DFT results

Gadolinium on the gallium site (Gd_Ga) in gallium(III) arsenide (neutral) was studied in HSE06 (partly with r2SCAN force constants) + T-matrix (remark: not checked against measurements; from a small supercell, whose images affect the defect strongly), where its resonant phonon-scattering frequency equals 1.3 THz. Sc on C's site in 3C-SiC (space group F-43m) (charge +1, Sc relaxed off the site, like an interstitial beside a vacancy) was studied in r2SCAN + T-matrix (remark: not checked against measurements; the defect's scattering is probably a little low; a weak resonance can come from the cell's size), where its resonant phonon-scattering frequency equals 6.3 THz.